Calculated properties

r2SCAN with semicore states predicts that an O atom (bonded to 1 In, 1 Ga and 2 Zn at 1.85 to 2.35 Å) in InGaZnO$_{4}$ (amorphous, quench rate = 3 K/ps) (pristine, quenched model 7) (remark: such values missed their lab check; a learned potential made the glass) has a quadrupole coupling C_Q of ¹⁷O of -2.85 MHz.
r2SCAN with semicore states predicts that an O atom (bonded to 3 In at 2.04 to 2.12 Å) in a-In–Ga–Zn–O with cation ratio In:Ga:Zn = 4:2:3 (pristine, quenched model 2) (remark: such values missed their lab check; a learned potential made the glass) has a quadrupole coupling C_Q of ¹⁷O of 6.23 MHz.
r2SCAN meta-GGA gives an O atom (neighbours Zn at 1.93 Å (which has 4 O), Zn at 2.02 Å (4 O), Zn at 2.05 Å (4 O), In at 2.26 Å (5 O); 3.93 Å from the defect) at an O vacancy holding one H (charge -1; as H on metal; the missing O was bonded to 3 In and 1 Ga; nearest metals Ga at 1.6 Å, In at 2.2 Å, In at 2.4 Å, In at 2.5 Å and Ga at 3.4 Å) in a-In–Ga–Zn–O with cation ratio In:Ga:Zn = 2:1:2 (remark: such values missed their lab check; a learned potential made the glass; the structure isn't a minimum in HSE06; it may ionize in a larger cell; metals trap two of the electrons, and in HSE06 such forms are almost never as stable as charge +1; the sign means little, as η is near 1) a quadrupole coupling C_Q of ¹⁷O of -2.68 MHz and a field-gradient asymmetry η of 0.82.
HSE06 on r2SCAN geometries gives an O atom (neighbours In at 2.11 Å (which has 5 O), In at 2.14 Å (6 O), In at 2.18 Å (6 O), In at 2.31 Å (4 O); 2.59 Å from the defect) at an O vacancy (charge 0; the missing O was bonded to 4 In; nearest metals In at 1.9 Å, In at 2.0 Å, In at 2.6 Å, In at 2.6 Å and In at 3.6 Å) in amorphous In-Ga-Zn oxide (In:Ga:Zn = 3:1:1) (remark: such values missed their lab check; a learned potential made the glass) a quadrupole coupling C_Q of ¹⁷O of -2.16 MHz and a field-gradient asymmetry η of 0.81.